First-principles data

r²SCAN run on EuNiIn2 [Cmcm] finished: formation energy = -0.46 eV/atom
HSE06 run on K2AuAlAs2 [P4_2/m] finished: calculated band gap = 2.05 eV